Calculated properties

We ran hybrid DFT (HSE06) on cubic Ba4Ag3Ge20 [Pm-3n] and found that its lattice parameter a is 10.898 Å. When it is measured, a = 10.847 Å (clathrate type I, 298 K). We ran revPBE on monoclinic CsSbSe2 [P2_1/c] and found that its formation energy is -0.7 eV/atom. When monoclinic Tl2Hg3Te4 [C2/c] is calculated with r²SCAN+D4, the formation energy is -0.3 eV/atom. We ran r²SCAN+rVV10 on FeTe2O5Br [P21/c] and found that its formation energy is -1.2 eV/atom. When monoclinic boron carbide (B4C) [Cm] is calculated with r²SCAN+D3, the G (polycrystalline average) is 214 GPa, the effective isotropic Young modulus Y is 499 GPa and the ν (polycrystalline) is 0.165. In experiments on B4C (R-3m), the shear modulus is 197.3 GPa (ceramic, 298 K, ultrasonic), the Young's modulus is 450 GPa and the Poisson's ratio is 0.18 (ceramic, hot-pressed, 99.5% dense). When rhombohedral scandium chloride (ScCl3) [R-3] is calculated with HSE06+D3, the calculated band gap E_g is 5.2 eV. When spinel mercury chromium sulfide (geometry optimized with r2SCAN) is calculated with B3LYP, the calculated band gap E_g is 1.3 eV. In the lab, it shows an optical gap of 1.4 eV (spinel, 298 K). We ran G0W0@r²SCAN on rhombohedral LiBaB9O15 [R-3c] (geometry optimized with r2SCAN) and found that its calculated band gap E_g is 9.0 eV.